Computed values

r2SCAN meta-GGA run on Ga2BN2P [Imm2] finished: volume per atom = 12 A^3/atom
r2SCAN meta-GGA run on AgCN [P6mm, no. 183] (remark: doubtful: it includes the strain energy of another functional's geometry) finished: ΔHf = 0.4 eV atom⁻¹; vs expt.: AgCN (R3m): formation enthalpy 146.2 kJ/mol, or 0.50505 eV/atom (298.16 K)
HISS run on ZrNbAlC [P-6m2, no. 187] finished: N(E) within ~0.2 eV of EF = 0.274 states/eV per atom
r2SCAN meta-GGA run on LiYTe₂ [I4₁/amd, no. 141] finished: directional harmonic mean hole mass ⟨1/mh*⟩⁻¹ = 0.348 m₀
v2-sregTM run on tetragonal rutile VO₂ finished: N(E) within ~0.2 eV of EF = 0.473 states/eV per atom, electron spin polarization in an energy window around EF = 99.92 %, highest spin magnetic moment among all atomic sites = 1.057 μB
BEEF-vdW run on AgCdAsS₄ [I-4, no. 82] finished: volume per atom = 24 A^3/atom
rVV10 run on ordered AlTeBr₀.₅I₀.₅ [P1, no. 1] finished: volume per atom = 36 A^3/atom
OFR2 run on NbO [Pm-3m, no. 221] finished: N(E) within ~0.2 eV of EF = 0.359 states/eV per atom
HSE06 hybrid DFT run on Ag₃BiSe₄ [C2/m, no. 12] finished: lowest ω_opt(Γ) (< 0 if imaginary) = -78.35 1/cm
PET-OMat-S (machine-learned potential) run on ScPtPdZn [I-4m2, no. 119] finished: arithmetic mean of the Voigt and Reuss shear moduli = 46.67 GPa, Hill-averaged Young's modulus = 125.5 GPa, single-crystal elastic constant C11 = 167.9 GPa, single-crystal elastic constant C12 = 107.0 GPa, single-crystal elastic constant C13 = 122.4 GPa, single-crystal elastic constant C33 = 175.3 GPa
vdW-DF-cx run on CuBiOTe [P4/nmm, no. 129], uniaxial ε_[100] = +1.5%, ε⊥ = 0 finished: N(E) within ~0.2 eV of EF = 0.118 states/eV per atom
PET-OMat-S (machine-learned potential) run on GaAl₃N₃As [Pm, no. 6], +1.6% [100] uniaxial strain finished: strain energy = 2.407 meV/atom, stress along the uniaxial loading direction (positive for tension) = 3.685 GPa